Calculated properties

compound	system	method	remark	thermochemical threshold at 0 K [eV]
gas-phase dissociative ionization e⁻ + Si(O)HMe → Si(O)H⁺ (rearranged) + CH3 + 2 e⁻	-	r2SCAN-D4//ωB97X-D3(BJ)	not checked against measurements	9.94
gas-phase dissociative electron attachment e⁻ + Hf(CH2Ph)Cl3 → HfCl3⁻ + CH2Ph	-	ωB97M-V//ωB97X-D3(BJ)	not checked against measurements	1.71
the gas-phase dissociative electron attachment e⁻ + LaH(NHMe)2 → LaH(NHMe) + NHMe⁻	-	B2GP-PLYP-D3(BJ)//ωB97X-D3(BJ)	not checked against measurements	3.40
gas-phase ion-pair formation e⁻ + AlCl2(Me-amd) → AlCl(Me-amd)⁺ + Cl⁻ + e⁻	Me-amd: N,N'-dimethylacetamidinato	PBE0-D3(BJ)//ωB97X-D3(BJ)	not checked against measurements	7.32
gas-phase dissociative ionization e⁻ + SiMe(OEt)2 → SiMe(OEt)⁺ + OEt + 2 e⁻	-	ωB97M-V//ωB97X-D3(BJ)	not checked against measurements; a structure keeps a stray imaginary mode	10.95
gas-phase dissociative electron attachment e⁻ + SiMe3(NMe2) → SiMe3⁻ + NMe2	-	PBE0-D3(BJ)//ωB97X-D3(BJ)	not checked against measurements	3.12
the gas-phase dissociative ionization e⁻ + HfHF → HfH⁺ + F + 2 e⁻	-	PBE0-D3(BJ)//ωB97X-D3(BJ)	not checked against measurements	13.49
ionizing collision of an electron with a free CdO molecule yielding Cd + O⁺ + 2e	-	r2SCAN-D4//ωB97X-D3(BJ)	not checked against measurements; the neutral has a lower form	14.78
gas-phase dissociative electron attachment e⁻ + AlMe2(CH2SiMe3) → AlMe2 + CH2SiMe3⁻	-	r2SCAN-D4//ωB97X-D3(BJ)	not checked against measurements	2.65
polar dissociation of an isolated PFCl₂ molecule to PCl₂⁺ and F⁻ by electron impact	-	CCSD(T)//ωB97X-D3(BJ)	not checked against measurements	10.24
gas-phase ion-pair formation e⁻ + AuMe2(PMe3) → AuMe(PMe3)⁺ + CH3⁻ + e⁻	-	ωB97M-V//ωB97X-D3(BJ)	not checked against measurements	7.88
gas-phase dissociative electron attachment e⁻ + AlMe2I → AlMeI + CH3⁻	-	r2SCAN-D4//ωB97X-D3(BJ)	not checked against measurements	3.33
gas-phase ion-pair formation e⁻ + InEt(hmds) → InEt⁺ + hmds⁻ + e⁻	hmds: bis(trimethylsilyl)amido	r2SCAN-D4//ωB97X-D3(BJ)	not checked against measurements	6.46
gas-phase dissociative electron attachment e⁻ + SiF3(acac) → SiF3 + acac⁻	acac: acetylacetonato	PBE0-D3(BJ)//ωB97X-D3(BJ)	not checked against measurements	1.92
the gas-phase dissociative electron attachment e⁻ + C6HF5 → C6F5 + H⁻	parent molecule: pentafluorobenzene	B2GP-PLYP-D3(BJ)//ωB97X-D3(BJ)	not checked against measurements	4.56
gas-phase ion-pair formation e⁻ + HiPr-amd → (CH3)2CHNHC(CH3)NC(CH3)2⁺ + H⁻ + e⁻	parent molecule: N,N'-diisopropylacetamidine	ωB97M-V//ωB97X-D3(BJ)	not checked against measurements	7.68
gas-phase dissociative ionization e⁻ + SiMe3(NC4H8) → SiMe2(NC4H8)⁺ + CH3 + 2 e⁻	ligand: pyrrolidino	B2GP-PLYP-D3(BJ)//ωB97X-D3(BJ)	not checked against measurements	9.00
gas-phase dissociative electron attachment e⁻ + Si(OMe)3(OiPr) → Si(OMe)3 + OiPr⁻	-	B2GP-PLYP-D3(BJ)//ωB97X-D3(BJ)	not checked against measurements	3.64
the gas-phase dissociative ionization e⁻ + SnH2Cl → SnHCl⁺ (rearranged) + H + 2 e⁻	-	ωB97M-V//ωB97X-D3(BJ)	not checked against measurements	10.08
gas-phase dissociative ionization e⁻ + HfF4(py) → HfF3(py) + F⁺ + 2 e⁻	py: pyridine	PBE0-D3(BJ)//ωB97X-D3(BJ)	not checked against measurements	23.77
gas-phase ion-pair formation e⁻ + MgCp(NHMe) → MgCp⁻ + NHMe⁺ (rearranged) + e⁻	-	PBE0-D3(BJ)//ωB97X-D3(BJ)	not checked against measurements	8.13
gas-phase dissociative ionization e⁻ + MoCl4(NEtMe) → MoCl4⁺ + NEtMe + 2 e⁻	-	B2GP-PLYP-D3(BJ)//ωB97X-D3(BJ)	not checked against measurements	10.73
gas-phase dissociative electron attachment e⁻ + FeCp2 → FeCp⁻ + Cp	-	PBE0-D3(BJ)//ωB97X-D3(BJ)	not checked against measurements	3.22
gas-phase ion-pair formation e⁻ + Si(allyl)Cl3 → SiCl3⁻ + allyl⁺ + e⁻	-	r2SCAN-D4//ωB97X-D3(BJ)	not checked against measurements	8.51
gas-phase ion-pair formation e⁻ + SeH(NHMe) → Se(NHMe)⁺ + H⁻ + e⁻	-	ωB97M-V//ωB97X-D3(BJ)	not checked against measurements	10.07
gas-phase negative ion formation via e⁻ + IrO₂H → IrO₂⁻ + H	-	r2SCAN-D4//ωB97X-D3(BJ)	not checked against measurements	0.18
OH⁺ + Te(OH) + 2e⁻ fragmentation channel of gas-phase Te(OH)₂ under electron impact	-	r2SCAN-D4//ωB97X-D3(BJ)	not checked against measurements	15.77
gas-phase ion-pair formation e⁻ + Sn(NMe2)2 → Sn(NMe2)⁺ + NMe2⁻ + e⁻	-	ωB97M-V//ωB97X-D3(BJ)	not checked against measurements	8.37
the gas-phase dissociative ionization e⁻ + TiCpCl2 → TiCpCl⁺ + Cl + 2 e⁻	-	ωB97M-V//ωB97X-D3(BJ)	not checked against measurements	11.17
gas-phase dissociative ionization e⁻ + AlH3(OMe2) → AlH3⁺ + Me2O + 2 e⁻	-	CCSD(T)//ωB97X-D3(BJ)	not checked against measurements	11.46
gas-phase dissociative electron attachment e⁻ + WO(NMe2) → W(NMe2) + O⁻	-	ωB97M-V//ωB97X-D3(BJ)	not checked against measurements	5.67
gas-phase electron-impact dissociative ionization MoH(CO)₅ + e⁻ → H⁺ + Mo(CO)₅ + 2e⁻	-	ωB97M-V//ωB97X-D3(BJ)	not checked against measurements	15.18